Simulation summary

When the band of the bend of OH bonded to Si (mixed with the motion of the slab's own bonds; Si-O stretch of OH bonded to Si; the 2nd highest in wavenumber of 3 such; one mode per cell) at the reacting site before the step O-H* + SiMe3(OEt) → O-SiMe2(OEt)* + CH4 on amorphous SiO2 surface with 4.1 OH groups per nm² (1.5 nm² cell) is calculated with rev-vdW-DF2 (remark: not checked against measurements; one small patch, and a learned potential made the glass; less sure, as it couples to atoms that were held), the IR intensity per cell with the field normal to the surface is 62 km/mol.